Computed values

## ordered AlSb0.5P0.5 (I-42d, #122), (102) facet
r2SCAN results
surface energy: 0.79 J/m2

## BaAc2Al2TiO9 (Cmmm, #65)
r2SCAN results
shear modulus: 123 GPa
Young's modulus: 305 GPa

## CuSi2O5 (P-1, #2)
r2SCAN+U+rVV10 results
bulk modulus: 34 GPa

## RbReO4 (Pbcn)
r2SCAN results
density: 4.64 g/cm³
energy above competing phases: 19 meV/atom
cohesive energy: 5.31 eV/atom
observed: RbReO4 (H0_4, I41/a): density = 4.99 g/cm³

## LuSc3As4 (Pm-3m), (100) surface
r2SCAN results
surface energy: 0.74 J/m2

## chalcopyrite AgInTe2
HSE06 results
computed band gap: 0.98 eV
observed: band gap = 0.96 eV (chalcopyrite)

## ScPdAs (F-43m, #216)
r2SCAN results
volume: 18.9 Å³/atom

## Ti4CuAu3 (Amm2)
r2SCAN results
density: 10.79 g/cm³
cohesive energy: 4.49 eV/atom
states at Fermi level: 0.794 per eV per atom

## RhVO4 (P21, #4)
r2SCAN+U results
bulk modulus: 202 GPa

## BeSi4O9 (C2, #5)
a search for surface states (r2SCAN) results
computed part of the gap that surface states fill: 0.93 eV
computed reach of filled surface states into the gap: 0.45 eV
computed reach of empty surface states into the gap: 0.48 eV

## Mn8Ge (I4/mmm, #139)
r2SCAN results
bulk modulus: 79 GPa

## Sr3MoO6 (P21/c, #14)
r2SCAN results
shear modulus: 53 GPa
Young's modulus: 136 GPa